Computed values

Calculations on the reaction Cu(hfac)(vtms)(g) + 2 Al(CH3CH(CH2)CH3)3(g) → CuAl2(s) + vtms(g) + 19/8 CH3C(CH2)CH3(g) + 13/2 CH2CCH2(g) + 2 H2O(g) + 6 HF(g) (hfac: hexafluoroacetylacetonate, vtms: vinyltrimethylsilane, SiC5H12) with RPBE//rev-vdW-DF2 (remark: this method missed its lab check, putting depositions too far uphill) yield a reaction energy (electronic) of 9.00 eV, a reaction Gibbs energy at 200 °C with all gaseous species at partial pressures of 1 bar of -3.57 eV, a reaction Gibbs energy at 300 °C with all gaseous species at partial pressures of 1 bar of -5.93 eV and a reaction Gibbs energy at 400 °C with all gaseous species at partial pressures of 1 bar of -8.27 eV.

Calculations on a Ga atom (bonded to 4 O; 3.96 Å from the defect) at an O vacancy holding one H (charge -1; as H on metal; the missing O was bonded to 3 In and 1 Ga; nearest metals Ga at 2.0 Å, In at 2.3 Å, In at 2.3 Å, In at 2.4 Å and Ga at 2.8 Å) in amorphous In-Ga-Zn oxide (In:Ga:Zn = 2:3:1) with r2SCAN meta-GGA (remark: not checked against measurements; a learned potential made the glass; it may ionize in a larger cell; metals trap two of the electrons, and in HSE06 such forms are almost never as stable as charge +1; includes a lasting rearrangement of the glass; without the cell's charged background, about 0.2 eV higher per unit of positive charge; with the core hole its sign may differ) yield an initial-state Ga 1s core-level binding energy shift relative to the Ga average in the defect-free film of -0.05 eV and a Ga 1s binding energy shift in the initial-state approximation, relative to the same atom without the defect of -0.13 eV.

With DFT (PBEsol), we obtain for Ho-doped monoclinic ZrO$_{2}$ (P21/c) with Ho on 18.8% of cation sites and charge-compensating vacancies on 4.69% of O sites (fully relaxed Zr$_{26}$Ho$_{6}$O$_{61}$ supercell, one special quasi-random structure) a mean static dielectric constant at fixed strain of 19.5, an ε$_{min}$^S (static, smallest principal value) of 17.3, an intermediate principal value of the clamped static dielectric tensor of 20.0 and a maximum principal value of the clamped static dielectric tensor (constant strain) of 21.3.

Calculations on TaCl$_{5}$ on GaN(0001) terminated by a 3:1 mix of OH and H$_{2}$O on the top Ga atoms (molecularly adsorbed at 0.95 per nm²) with rev-vdW-DF2//r2SCAN+rVV10 (remark: not checked against measurements; the slab has an unscreened polarization field; the surface is metastable, as it has a lower form; a bond of the surface opens) yield an adsorption energy, defined as E(adsorbate/surface) − E(surface) − E(free adsorbate) of -1.65 eV.

With r2SCAN meta-GGA, we obtain for an osmium-on-titanium substitution in tetragonal strontium titanate (#140) (μ$_{tot}$(q = +2) = 2 μB, μ$_{tot}$(q = +1) = 3 μB) (remark: depends on the cell's size; may include a distortion of the host itself; such values missed their lab check) a Franck–Condon energy E$_{FC}$ in final charge state +2, from the ground-state geometry of initial charge state +1 of 0.73 eV, a S$_{HR}$ in charge state +2, from the geometry of charge state +1 of 13, an effective mode energy in charge state +2, one-dimensional +2/+1 configuration coordinate of 43 meV, a Franck–Condon energy E$_{FC}$ in final charge state +1, from the ground-state geometry of initial charge state +2 of 0.77 eV, a S$_{HR}$ in charge state +1, from the geometry of charge state +2 of 14 and an effective mode energy in charge state +1, one-dimensional +2/+1 configuration coordinate of 44 meV.

With transition-state theory on rev-vdW-DF2//r2SCAN+rVV10, we obtain for the reaction ZnEt2 → ZnEt* + Et* (dissociative adsorption) on bare Cu2O(111) (periodic cell with a 1.24 nm² cross section) (remark: r2SCAN+rVV10 missed its lab check on barriers; the reference surface relaxed to a lower form) a log10 surface reaction rate constant (s⁻¹, from the adsorbed state, 100 °C) of 7.5, a log10 surface reaction rate constant (s⁻¹, from the adsorbed state, 200 °C) of 8.8, a log10 surface reaction rate constant (s⁻¹, from the adsorbed state, 300 °C) of 9.7 and a log10 surface reaction rate constant (s⁻¹, from the adsorbed state, 400 °C) of 10.3.

Calculations on the aqueous oxidation of the Si-Si bond of SiH2(SiH3)-SiH3 (a cluster model of silicon) by H2O2 (2 further explicit waters, etchant at 1 mol/L, an alternative to the lowest path found, multistep oxidation) with r2SCAN-D4/SMD//B3LYP-D4 (remark: this method missed its lab check; a structure keeps a stray imaginary mode) yield a largest free energy barrier at 25 °C measured from the reactants or any preceding minimum of 115.6 kJ/mol.

With B3LYP-D4/C-PCM, we obtain for the fourth transition state in the aqueous cleavage of the Si-Si bond of SiH2-Si on an edge of a ten-atom cage cut from silicon and capped with H, as on a (100) face (a cluster model of silicon) by NH2O⁻ (3 further explicit waters, etchant at 1 mol/L, associative path; at this point: H transfer) a Si(central)–Si(leaving) bond length of 4.316 Å and a modulus of the imaginary frequency ω$_{i}$ of 993 1/cm.

Calculations on a zirconium-on-indium substitution paired with fluorine at an interstitial site in bixbyite indium oxide (charge +1, spin 1/2, on the In site with 6 O at a mean 2.19 Å, about C1 symmetry, nucleus: O with 2 In at 2.13 to 2.33 Å, 1 Zr at 2.14 Å and 1 F at 2.23 Å, with the most spin) with DD-PBE0 on HSE06 geometries (remark: a lower, rearranged state exists) yield an isotropic ¹⁷O hyperfine constant A$_{iso}$ of -51.0 MHz, an axial component of the ¹⁷O hyperfine tensor, (A∥ − A$_{iso}$)/2 of -126 MHz, an electric quadrupole interaction constant eQV_zz/h of O-17 of -12.8 MHz and a spin density integrated over the atom's Voronoi cell of 0.829 electrons.

Calculations on an ordered alloy with Sb on 1 of 16 Cu sites in Cu (Fm-3m) (neutral Cu15Sb cell of symmetry Im-3m) with DFT (PBEsol) yield a lattice constant a$_{avg}$ expressed for the parent unit cell of 3.633 Å.

Calculations on P trapped at a vacancy of Al in TiAl3 (I4/mmm) (the lowest of the inequivalent Al sites, P next to 4 Ti and 8 Al, including the vacancy's formation, P taken from P2 gas, removed Al referred to the pure element) with r2SCAN meta-GGA (remark: not checked against measurements) yield a heat of solution without zero-point correction of -1.43 eV and a ZPE-corrected solution energy of -1.41 eV.

With transition-state theory on PBEsol, we obtain for one adsorbed H atom on an Ir(110) substrate (remark: the same calculation in r2SCAN+rVV10 missed its lab check on barriers; only a scale, as the barrier is under 3 kT) a jump rate per path along the easiest diffusion direction at 400 °C of 1.3e+12 s⁻¹.

Calculations on the reaction Hf(CH3O)(MeCp)(CH3)* → Hf(CH3O)(CH3)* + (MeCp)* on Hf/N-terminated HfN(100) with harmonic transition-state theory on optB88-vdW//rev-vdW-DF2 (remark: the same calculation in rev-vdW-DF2 missed its lab check on barriers) yield a log10 of the forward rate coefficient in s⁻¹ at 200 °C of -1.8, a log10 of the forward rate coefficient in s⁻¹ at 300 °C of 0.7, a log10 of the forward rate coefficient in s⁻¹ at 400 °C of 2.5 and a log10 k$_{b}$ (s⁻¹ per site, unit coverages) at 300 °C of 4.2.

With r2SCAN on HSE06 geometries, we obtain for Mg on Al's site next to N on O's site in alpha-Al2O3 (R-3c) (charge -1, spin 1/2, about C1 symmetry, nucleus: Al with 5 O at 1.88 to 1.97 Å and 1 N at 1.96 Å, 1.96 Å from the atom with the most spin) (remark: the isotropic part lacks core polarization) a ²⁷Al Fermi contact coupling A$_{iso}$ of -15.9 MHz and an axial part b of the aluminum-27 hyperfine interaction (A∥ = A$_{iso}$ + 2b) of 1.36 MHz.

Calculations on the band of the in-plane vibration of H bonded to three Mo (mixed with the up-and-down vibration of H bonded to three Mo; the lower in wavenumber of 2 such; one mode per cell) at the reacting site after the step Et* → CH2=CH2* + H* (earlier: Et is adsorbed alone) on bare Mo(110) (1.1 nm² cell) with r2SCAN+rVV10 (remark: not checked against measurements; the product may have lower forms) yield a surface-normal component of the infrared intensity per cell of 0.1 km/mol.

Calculations on an O atom (bonded to 2 Si at 1.61 to 1.63 Å with an angle of 148°; 2.1 Å from the defect's centre; at the Si0.75Ge0.25/SiO2 interface at the channel's lower face) at a Si dangling bond (backed by two Ge and one O) with added Cl (charge 0; 0.5 Å into the amorphous SiO2 from the Si0.75Ge0.25/SiO2 interface at the channel's lower face) in a stack of HfO$_{2}$/SiO$_{2}$ bilayer on (001)-oriented Si$_{0.75}$Ge$_{0.25}$ epitaxially strained to the Si lattice with r2SCAN ΔSCF on HSE06 geometries (remark: atoms' shifts narrowly missed their lab check; one small model of the interface; the alloy is an ordered stand-in) yield an O 1s core-level shift relative to the same atom in the defect-free structure of 0.08 eV.

Calculations on [ZnBr(H$_{2}$O)$_{5}$]⁺(aq) + Br⁻(aq) ⇌ [ZnBr$_{2}$(H$_{2}$O)$_{2}$](aq) + 3 H$_{2}$O with DLPNO-CCSD(T)/CBS//B3LYP-D4 plus ωB97M-V/SMD solvation with no outer waters (remark: the same calculation in ωB97M-V/SMD missed its lab check; the method's mean absolute error on like measurements is 9.5 log units) yield a decadic logarithm of the complexation constant at 25 °C of 12.7.

Calculations on As on Ga's site next to Mg on Ga's site in zinc-blende GaAs (F-43m) (in its lowest form at each charge) with HSE06 hybrid DFT yield a defect level E(0/-1) − E$_{v}$, hydrostatic strain with ΔV/V₀ = -1.5% of 1.073 eV, a defect level E(0/-1) − E$_{v}$, hydrostatic strain with ΔV/V₀ = +1.5% of 1.023 eV, an ε(0/-1) − E$_{VBM}$ at -2% (001) biaxial strain, lowest-energy orientation of 0.986 eV, an ε(0/-1) − E$_{VBM}$ at +2% (001) biaxial strain, lowest-energy orientation of 0.859 eV, a Fermi level above E$_{V}$ at which the stable charge state changes between 0 and -1, for the lowest-energy defect orientation at -1% strain under uniaxial stress along [110] of 0.983 eV and a Fermi level above E$_{V}$ at which the stable charge state changes between 0 and -1, for the lowest-energy defect orientation at +1% strain under uniaxial stress along [110] of 0.991 eV.

Calculations on an ordered monolayer of the carboxylic acid C11H5F17O2 (R-COOH → RCOO* + ½ H2, R = 1H,1H,2H,2H-perfluorodecyl) on bare Rh(111) (3.22 molecules per nm², 2 per cell) with optB88-vdW on rev-vdW-DF2 geometries (remark: this kind of calculation missed its lab check; such changes were mostly too negative; noisy by about 0.05 eV) yield a ΔΦ of 0.51 eV.

With r2SCAN on r2SCAN+rVV10 geometries, we obtain for a W atom (in Cl5W; bonded to 5 Cl, and to O of the surface) of reacted WCl6 (split into Cl5W (on Hf and O) and Cl (on Hf)) on hydroxylated m-HfO$_{2}$(-111) slab with 2.3 singly coordinated and 2.3 bridge-bonded OH groups per nm² of surface (θ = 0.76 nm⁻²) (remark: other products may be lower; less sure, as electrons probably drifted into a level that the hole pulls down) a q$_{Bader}$(W) with the core hole (hole charge included) of 2.24 e and a Bader electron gain ΔN of the adsorbate in response to core ionization (overestimates the transferred charge) of 0.49.

Calculations on the arsenic vacancy (V_As) close to the interface of gallium-terminated GaAs(001) with Al$_{2}$O$_{3}$ (interface 1, upper (001) surface of GaAs, cation-terminated, adjoining Al$_{2}$O$_{3}$: site 7.6 Å within GaAs, bonded to 4 Ga) with TASK (remark: one site in one model; the same calculation in HSE06 missed its lab check) yield a +1/-1 CTL relative to the GaAs VBM of 0.53 eV.

Calculations on an aluminum-on-silicon substitution paired with a chlorine-on-carbon substitution in 4H-silicon carbide (4H polytype, charge +1, spin 1/2, on the hexagonal site of C and the hexagonal site of Si, about Cs symmetry, nucleus: Cl with 3 Si at 2.24 to 2.48 Å and 1 Al at 2.30 Å, part of the defect, 2.48 Å from the atom with the most spin) with r2SCAN on HSE06 geometries (remark: the isotropic part lacks core polarization; in a test radical the isotropic part was over 25% off the all-electron value) yield an isotropic hyperfine parameter A$_{iso}$ of chlorine-35 of 65.4 MHz and an anisotropic ³⁵Cl hyperfine parameter b (A∥ = a + 2b) of 1.84 MHz.

With r2SCAN meta-GGA, we obtain for an In atom (bonded to 6 O; to 5 O without the defect; 3.51 Å from the defect) at an O vacancy (charge +2; the missing O was bonded to 1 In and 3 Ga; nearest metals Ga at 1.8 Å, Ga at 2.3 Å, In at 2.8 Å, Ga at 3.2 Å and Ga at 3.5 Å) in amorphous ternary oxide containing indium and gallium in a mole ratio of 1 to 2 (remark: such values missed their lab check, which had only other elements; a learned potential made the glass) a ¹¹⁵In C_Q of -354 MHz and a η (EFG) of 0.27.

With HSE06 hybrid DFT, we obtain for O vacancy in the vicinity of the a-SiO$_{2}$/a-La$_{2}$O$_{3}$ interface (1.2 Å into the amorphous SiO2 from interface 1, total charge 0, reaction: Si-Si + a free H atom → Si• + H-Si, or a bridge of H) (remark: one path at one site in one model; not checked against measurements) an E$_{TS}$ − E$_{IS}$ of 0.08 eV, an activation energy of the reverse reaction of 1.29 eV and a reaction energy of -1.21 eV.